Calculated properties

Task: estimate the PBE0-D3(BJ)//ωB97X-D3(BJ) result for the gas-phase dissociative electron attachment e⁻ + MoCp2 → MoCp + Cp⁻ (remark: not checked against measurements).
Answer: thermochemical threshold at 0 K 3.58 eV

Task: estimate the PBE0-D3(BJ)//ωB97X-D3(BJ) result for the gas-phase dissociative electron attachment e⁻ + VO(OMe) → VO + OCH3⁻ (remark: not checked against measurements).
Answer: thermochemical threshold at 0 K 2.34 eV

Task: estimate the ωB97M-V//ωB97X-D3(BJ) result for Br⁻ production by DEA to gas-phase MnOBr with MnO as the neutral fragment (remark: not checked against measurements; spin-contaminated).
Answer: thermochemical threshold at 0 K -0.03 eV

Task: estimate the ωB97M-V//ωB97X-D3(BJ) result for the capture of a free electron by vapor-phase SiCl3(NCO) with dissociation to SiCl3⁻ + NCO (remark: not checked against measurements).
Answer: thermochemical threshold at 0 K 2.08 eV

Task: estimate the B2GP-PLYP-D3(BJ)//ωB97X-D3(BJ) result for neutral loss of OH on electron ionization of gaseous Nb(OH)4 (products: Nb(OH)3⁺ + OH + 2 e⁻) (remark: not checked against measurements).
Answer: thermochemical threshold at 0 K 10.71 eV

Q: What does ωB97M-V//ωB97X-D3(BJ) give for the OAc⁻ + Fe(OAc) fragmentation channel in DEA to gaseous Fe(OAc)2 (remark: not checked against measurements; a ground state's spin is unsure)?
A: The thermochemical threshold at 0 K is 1.85 eV.

Q: What does B2GP-PLYP-D3(BJ)//ωB97X-D3(BJ) give for the electron-induced heterolytic cleavage ZrCl3(OAc) → ZrCl2(OAc)⁺ + Cl⁻ in the gas phase (remark: not checked against measurements)?
A: The thermochemical threshold at 0 K is 7.97 eV.

Q: What does CCSD(T)//ωB97X-D3(BJ) give for S⁻ production by DEA to gas-phase H2CS with CH2 as the neutral fragment (remark: not checked against measurements)?
A: The thermochemical threshold at 0 K is 3.52 eV.

Task: estimate the B2GP-PLYP-D3(BJ)//ωB97X-D3(BJ) result for the gas-phase ion-pair formation e⁻ + ZrCp(OH)3 → ZrCp(OH)2⁺ + OH⁻ + e⁻ (remark: not checked against measurements).
Answer: thermochemical threshold at 0 K 9.23 eV

Q: What does ωB97M-V//ωB97X-D3(BJ) give for the gas-phase dissociative ionization e⁻ + Ga(acac) → Ga⁺ + acac + 2 e⁻ (acac: acetylacetonato) (remark: not checked against measurements)?
A: The thermochemical threshold at 0 K is 10.20 eV.

Q: What does B2GP-PLYP-D3(BJ)//ωB97X-D3(BJ) give for the gas-phase dissociative electron attachment e⁻ + BFI2 → BFI + I⁻ (remark: not checked against measurements)?
A: The thermochemical threshold at 0 K is 0.44 eV.

Task: estimate the B2GP-PLYP-D3(BJ)//ωB97X-D3(BJ) result for the gas-phase dissociative ionization e⁻ + InF3(PMe3) → InF2(PMe3)⁺ + F + 2 e⁻ (remark: not checked against measurements).
Answer: thermochemical threshold at 0 K 11.39 eV